DFT results

Formula & Symmetry & System & Functional & Remark & Result \\
\hline
Rb2K3AgO2Te & Pmm2 & - & DFT-PBEsol & - & calculated smallest direct gap 1.496 eV \\
As2BaPd2 & P4/mmm, tetragonal & - & DFT-r2SCAN & - & lowest optical phonon at the zone centre (negative if imaginary) 74.67 cm⁻¹; resistivity from phonons at 300 K (in the basal plane) 21.69 μΩ cm; resistivity from phonons at 300 K (along c) 48.39 μΩ cm; electron-phonon coupling constant λ 0.422; electrons' mean free path at 300 K 9.282 nm \\
Be4OSe3 & Amm2, orthorhombic & - & r²SCAN+D3(BJ) & without LO-TO splitting & highest zone-center phonon frequency 659 cm-1 \\
BiK2NbO6 & Fm-3m, cubic & - & DFT-PBEsol & - & Poisson's ratio (Hill average) 0.229; longitudinal speed of sound in a polycrystal 6.901 km/s; transverse speed of sound in a polycrystal 4.091 km/s; elastic Debye temperature 565.9 K \\
CaMnO8Se2 & C2/m, monoclinic & constrained to the CaMnS2O8 lattice & DFT-PBEsol & without LO-TO splitting & highest zone-center phonon frequency 921 cm-1 \\
Cl2MnZn & C2/m, monoclinic & - & DFT-r2SCAN & - & net magnetic moment 0.00 μB/atom \\
ordered PSeBr0.75Cl0.25 & Cm, monoclinic & - & TASK & - & hole mass (harmonic mean over directions) 1.302 m_e \\
ordered CuBr1.5Cl0.5 & Pm, monoclinic & constrained to the Ag2Br3Cl lattice & PBEsol+D3(BJ) & - & calculated band gap 0.00 eV \\
ordered Cs0.5Rb0.5NaS & P4mm, tetragonal & - & DFT (LDA) & - & volume 27.0 Å³/atom \\
As2Na2Th & P-3m1, trigonal & - & PET-OMat-S (machine-learned potential) & - & volume 26.8 Å³/atom \\
AlSeZr & P4/nmm, tetragonal & - & DFT-r2SCAN & - & lowest optical phonon at the zone centre (negative if imaginary) 98.89 cm⁻¹ \\
CuInNi2 & P4/mmm, tetragonal & - & r²SCAN+rVV10 & - & volume 12.8 Å³/atom \\
P2SeTh2 & P-3m1, trigonal & - & DFT-PBEsol & - & shear modulus (Hill average) 26.53 GPa; Young's modulus (Hill average) 72.40 GPa; elastic constant C11 127.2 GPa; elastic constant C12 75.62 GPa; elastic constant C13 80.97 GPa; elastic constant C33 89.40 GPa \\
HfO7Si2V & C2, monoclinic & - & LDA+U & - & mean electron effective mass 0.79 m_e \\
Ag2SnGeCl6 & R3 & - & DFT-r2SCAN & - & volume 29.0 Å³/atom \\
Ti2IrRh & Fm-3m & - & DFT-PBEsol & - & formation energy -0.78 eV/atom \\
S5Sr6Te & C2/m, monoclinic & constrained to the Ba6S5Te lattice & DFT-HSE06 & - & lowest optical phonon at the zone centre (negative if imaginary) 45.22 cm⁻¹ \\
In3AlPAs3 & R3m & - & DFT-r2SCAN & without LO-TO splitting & highest zone-center phonon frequency 363 cm-1 \\
Sn2Ti & I4/mmm, tetragonal & - & DFT-HSE06 & - & density of states within about 0.2 eV of the Fermi level 0.829 states/eV per atom; mean Fermi velocity 5.016 10⁵ m/s \\
AuCu6Si & P-6m2 & - & TM & doubtful & density of states within about 0.2 eV of the Fermi level 0.332 states/eV per atom \\
InS3Y & R3c, rhombohedral & - & DFT-HSE06 & - & calculated band gap 2.54 eV \\
HfRuIrAl & F-43m & - & DFT (LDA) & - & lowest optical phonon at the zone centre (negative if imaginary) 175.0 cm⁻¹ \\
KCu3O2 & P-3m1 & - & LAK & - & calculated band gap 1.58 eV \\
palmierite-type Ba3Nb2O8 & - & -2.4% biaxial strain parallel to (0001), zero out-of-plane strain & DFT-r2SCAN & without LO-TO splitting & highest zone-center phonon frequency 874 cm-1 \\
Zr3TiZn2N2 & Pm & - & DFT-PBEsol & - & volume 14.9 Å³/atom \\
ordered Mg0.2Hg0.8Se0.4Te0.6 & I-4m2, tetragonal & - & DFT-r2SCAN & - & volume 32.3 Å³/atom \\
AlAsPTl & R3m, rhombohedral & - & MS-PBEl & - & volume 25.5 Å³/atom \\
ordered Rb0.5Cs0.5ZnP & P-3m1, trigonal & - & DFT-PBEsol & - & mean electron effective mass 0.36 m_e \\
CsGeTlCl6 & P312 & - & DFT-PBEsol & - & mean electron effective mass 1.50 m_e \\
Al3In3P5Sb & Cm, monoclinic & - & DFT-r2SCAN & - & calculated band gap 1.20 eV \\
ZnIn2Cl4 & C2/m & - & r²SCAN+rVV10 & - & hole mass (harmonic mean over directions) 1.126 m_e \\
MoSSe & Pnma, orthorhombic & - & DFT-PBEsol & - & bulk modulus 124 GPa \\